With r2SCAN shifted to the HSE06 gap, we obtain for monoclinic Na3PaGe2S6 [C2/m] a refractive index at long wavelengths of 2.61, an electronic permittivity of 6.83, a refractive index at 589 nm of 2.83, a birefringence at long wavelengths of 0.351, a birefringence at 589 nm of 0.479 and an onset of direct absorption at 1 per μm of 2.65 eV. Calculations on BaAgSbSe3 [C2/c] with r2SCAN + spin-orbit coupling yield a r2SCAN gap with the coupling of 1.29 eV. With r2SCAN+U+rVV10 shifted to the HSE06 gap, we obtain for triclinic RbFe2AuBr8 [P-1] a calculated onset above band gap of 0.01 eV, an onset of direct absorption at 10 per μm of 2.57 eV, a direct absorption at 589 nm of 0.00 per μm and an efficiency of an ideal solar cell 0.5 μm thick by direct absorption of 15.1 %. Calculations on monoclinic La2Pd6AuB [C2/m] with r2SCAN yield a bulk modulus of 104 GPa. Calculations on YGaTeO6 [P-31c] with r2SCAN yield a shear modulus of 78.4 GPa, a Young's modulus of 202 GPa, a Poisson ratio of 0.29, a density of 5.76 g/cm³, a hydrostatic bulk modulus of 157 GPa and a universal anisotropy index of 0.58. Calculations on monoclinic Ca5GaBr5 [C2/m] with r2SCAN+rVV10 yield an energy above hull of 14 meV/atom, a cohesive energy of 3.63 eV/atom and a density of 3.28 g/cm³. With r2SCAN, we obtain for tetragonal In6SnBi [P4/mmm] a unscreened plasma energy of free electrons of 7.92 eV, a least unscreened plasma energy over polarisations of 7.24 eV, a lowest plasmon of 11.35 eV, a plasmonic quality −ε1/ε2 at 633 nm of 1.5, a sunlight absorbed by an opaque piece of 15 % and a daylight through a 10 nm film of 13 %. With r2SCAN, we obtain for La3Pd7Si4 [C2/m] a mean Bader basin volume (La) of 20.0 Å³, a mean Bader basin volume (Pd) of 19.4 Å³ and a mean Bader basin volume (Si) of 15.9 Å³. With r2SCAN, we obtain for Ta2AlC MAX phase an absorption of a small sphere in water (400 to 700 nm) of 12 μm²/μm³ and an absorption of a small sphere in water (700 to 1350 nm) of 5.9 μm²/μm³. With r2SCAN+rVV10, we obtain for orthorhombic KAuSe5 [Ibam] a distance to the next valence band of 0.00 eV. With r2SCAN, we obtain for tetragonal CoPd [P4/mmm] a states at the Fermi level per eV per atom of its element (Co 3d) of 0.96 and a states at the Fermi level per eV per atom of its element (Pd 4d) of 0.25. Calculations on monoclinic Rb3AcF7 [Cm] with r2SCAN yield a net magnetic moment of 0.1 μB per atom. Calculations on cubic Ti4C3N [Pm-3m] with r2SCAN (remark: metallic, and in good metals electrons carry most of the heat) yield an electronic thermal conductivity by Wiedemann Franz at 300 K of 48 W/(m K), a bulk over shear modulus of 1.30, a longitudinal sound speed of 10.5 km/s, a transverse sound speed of 6.46 km/s, a mean sound speed of 7.13 km/s, a Debye temperature of 987 K and a minimum lattice thermal conductivity of 2.8 W/(m K). Calculations on YPtCuSi2 [I-4m2] with r2SCAN yield a width of hyperbolic range of 0.00 eV and a mean interband ε2 from 800 to 2500 nm of 24. Calculations on tetragonal ScZrTiIn [P4/nmm] with r2SCAN yield a states at the Fermi level per eV per atom of its element (Sc 3d) of 0.99, a states at the Fermi level per eV per atom of its element (Zr 4d) of 0.74, a states at the Fermi level per eV per atom of its element (Ti 3d) of 1.07, a states at the Fermi level per eV per atom of its element (In 5s) of 0.017 and a states at the Fermi level per eV per atom of its element (In 5p) of 0.23. With r2SCAN, we obtain for monoclinic Sr2Mg3Ga2 [C2/m] a nearest neighbours (Mg–Ga) of 2.86 Å and a nearest neighbours (Sr–Ga) of 3.38 Å.